DFT results

* Co4Ni (Immm): DFT (LDA) density of states within about 0.2 eV of the Fermi level 1.096 states/eV per atom, spin polarisation near the Fermi level -73.46 %, largest spin moment on one atom 1.686 μB
* Ag-Cu compound Ag₃Cu, (110)-oriented slab, ~8 Å thick ({100} of the parent cubic lattice), outermost Ag replaced by Zn: DFT (r2SCAN) (remark: doubtful) density of states within about 0.2 eV of the Fermi level 0.258 states/eV per atom
* Ir4CuGa3 (I4/mmm), (100) surface, 6.4 Å film: DFT (PBEsol) density of states within about 0.2 eV of the Fermi level 0.679 states/eV per atom
* Pt-Ni compound Pt₂Ni (I4/mmm), (001) face, 5.5 Å thick film: HSEsol (remark: doubtful: the cells may be in different spin or electronic states, so their differences needn't come from the stated change) density of states within about 0.2 eV of the Fermi level 0.329 states/eV per atom, spin polarisation near the Fermi level -10.66 %, largest spin moment on one atom 1.418 μB
* Sc₅GeS₄ (I4/m), (110) face, 11.7 Å thick film: optB86b-vdW density of states within about 0.2 eV of the Fermi level 0.529 states/eV per atom
* mercury niobium fluoride Hg₂NbF₆ (P-31m), (10-10) face, 4.3 Å thick film: hybrid DFT (HSE06) density of states within about 0.2 eV of the Fermi level 0.436 states/eV per atom
* Sc6Se5S (C2/m), (010) surface, 17.1 Å film: DFT (LDA) density of states within about 0.2 eV of the Fermi level 0.338 states/eV per atom
* manganese cobalt cadmium silicide MnCoCdSi (P4mm): DFT (LDA) density of states within about 0.2 eV of the Fermi level 0.404 states/eV per atom, mean Fermi velocity 4.035 10⁵ m/s, spin polarisation near the Fermi level 2.21 %, largest spin moment on one atom 2.283 μB
* Sc₂SiS (R-3m), (11-20) face, 7.4 Å thick film: DFT (LDA) density of states within about 0.2 eV of the Fermi level 0.473 states/eV per atom
* potassium hexabromoiridate(IV) (K₂IrBr₆) (C2/m), (001) face, 17.8 Å thick film: DFT (LDA) density of states within about 0.2 eV of the Fermi level 0.926 states/eV per atom, spin polarisation near the Fermi level -16.54 %, largest spin moment on one atom 0.337 μB
* Pu-Rh compound PuRh₃ (Pm-3m), (111) face, 9.1 Å thick film: HISS density of states within about 0.2 eV of the Fermi level 0.992 states/eV per atom
* PtNi2Ga (I-4m2), (100) surface, 3.7 Å film: DFT (r2SCAN) density of states within about 0.2 eV of the Fermi level 1.139 states/eV per atom